DFT results

Q: What does r²SCAN0 give for NP₇Si₈ in Cm (remark: doubtful: it includes the strain energy of another functional's geometry)?
A: The mixing energy relative to SiN and SiP in the Pnnm structure is 85.24 meV/atom.